DFT results

Crystal & Symmetry & Theory & Mean spacing of the layers [Å] \\
\hline
GaCuBr$_{4}$ & P2/m, monoclinic & PBE+D3(BJ) & 6.097 \\
PtSnS$_{2}$Se$_{2}$ & Pm, monoclinic & PBE+D3(BJ) & 5.334 \\
Sn$_{2}$HfSSe$_{5}$ & Cm, monoclinic & r²SCAN+D3(BJ) & 6.208 \\
Hf$_{3}$SSe$_{5}$ & Cm, monoclinic & PBE+D3(BJ) & 6.050 \\
GaCuI$_{4}$ & C2/m, monoclinic & PBE+D3(BJ) & 6.659 \\
Bi$_{4}$SeTe$_{5}$ & P2/m, monoclinic & PBE+D3(BJ) & 10.11 \\
BaPbSn2F8 & C2/m & rev-vdW-DF2 & 7.247 \\
TiZrTe$_{4}$ & P2/m, monoclinic & PBE+D3(BJ) & 6.447 \\
Sb4SSeTe4 & Cm & PBE+D3(BJ) & 9.662 \\
MoO3-II & P21/m & rev-vdW-DF2 & 7.067 \\
SnPt4Se10 & C2/m & PBE+D3(BJ) & 5.009 \\
SnTiS$_{2}$Se$_{2}$ & P2/m, monoclinic & PBE+D3(BJ) & 5.696 \\